Within r²SCAN+rVV10, the (100) surface of Sc2V3O8 (C2/m) (14.9 Å film) is found to have an electron affinity χ of 1.4 eV. K2ThAu2Te4 (C2/m) was studied in PBEsol, where its volume equals 32 Å³ per atom. Within r2SCAN, substitutional Ti on the Al site (TiAl) (site 1 of 5) in Ga3Al5As4Sb4 (No. 1) (1/10 substitution) (remark: doubtful: the cell isn't fully relaxed) is found to have a total magnetic moment per cell of 0.833 Bohr magnetons and a highest spin magnetic moment among all atomic sites of 0.743 Bohr magnetons. the lead sulfite (010) surface (No. 11) (8.0 Å thick film) was studied in r2SCAN, where its electron affinity χ equals 3.3 eV. Within PET-OMat-S (machine-learned potential), CoPt3Ni2 (No. 65) is found to have a K0 of 195 GPa. the Ca2RuH6 (111) surface (No. 225) (4.1 Å thick film) was studied in GW (G₀W₀@r²SCAN) (remark: doubtful), where its calculated band-gap energy equals 4.4 eV. Within HISS, a neutral Sb antisite on the Cu site (SbCu) in Zr5CuSb3 (No. 193) (36-atom supercell) is found to have an electronic DOS in a window of about ±0.4 eV centered on the Fermi energy of 0.390 states/eV per atom. Within HSE06, the Mg2MnSe3 (100) surface (No. 44) (4.2 Å thick film) (remark: not the ground state) is found to have an average nearest-neighbor distance ⟨dNN⟩ of 2.486 Å, a slab thickness between the outermost nuclei of 2.513 Å and a separation of the closest pair of atoms of 2.481 Å. Within HSE06+D3(BJ), Ga substituting for Ti in ZrTiSnS6 (P3m1) (1 in 4) is found to have an energy of substitution of 3.8 eV. vanadium diselenide (No. 187) was studied in MS0, where its electronic DOS in a window of about ±0.4 eV centered on the Fermi energy equals 0.160 states/eV per atom, its degree of spin polarisation around EF equals 55.52 % and its highest spin magnetic moment among all atomic sites equals 1.182 Bohr magnetons. Within PBEsol, the (11-20) surface of ScZrPSe (R3m) (9.2 Å film) is found to have a surface energy γ of 1.5 J/m². Within r2SCAN, substitutional Sn on the Si site (SnSi) in B20 nickel monosilicide (No. 198) (1/16 substitution) is found to have an energy of substitution of 1.6 eV. A two-dimensional crystal of VSnPtSe6 (No. 8) (thickness 1 layer) was studied in HSEsol (remark: doubtful: this k-mesh is coarse for a metal), where its ionization potential (IP) equals 5.8 eV. Within r2SCAN, substitutional Ga on the Au site (GaAu) in BaCa2Au2 (No. 139) (1/10 substitution) is found to have an a of 4.876 Å, a unit-cell edge length c of 13.19 Å, an average bond length at the dopant site (5 nearest neighbors) of 3.040 Å and a lattice volume change on a per-atom basis of 0.568 %. the Pb3Sn2S3Se2 (110) surface (No. 107) (11.8 Å thick film) was studied in sX-LDA, where its ionization potential (IP) equals 4.8 eV. Bi substituting for Ge (9-fold site) in Ca5Ge3H (Fmmm) (1 in 12) was studied in PBEsol, where its electronic DOS in a window of about ±0.4 eV centered on the Fermi energy equals 0.448 states/eV per atom.